Calculated properties

Q: What does PBEsol give for Pd2LaSi2 (I4/mmm, no. 139)?
A: The electronic DOS in a window of about ±0.2 eV centered on the Fermi energy is 0.520 states/eV per atom.